formula	space group	case	functional	remark	result
GeBi₂Ga₂Te₇	P3m1	under 6 GPa pressure	rev-vdW-DF2	doubtful: the average over energy may be far from the value at the Fermi level itself, and can even change the other way	electronic density of states near the Fermi level (within about 0.4 eV) 0.356 states/eV per atom
Ta₃Ge₂Si₄	C2	uniaxial strain ε = +1% along [100]	DFT-PBE	-	unit-cell edge length a 4.923 angstrom; cell length b 8.425 angstrom; unit-cell parameter c 6.655 angstrom; crystal density 9.630 g/cm3; mean NN distance 2.599 angstrom; minimum first-shell distance around Ta 2.624 angstrom
GeSi3O8	Cmmm	-	rev-vdW-DF2	-	average electron effective mass 0.39 mₑ
ThRh2Si2	I4/mmm	+2.4% biaxial strain in the (100) plane, other dimensions held	PET-OMat-S (machine-learned potential)	-	strain-induced change in total energy 20.54 meV/atom; mean biaxial stress (tension positive) 7.497 GPa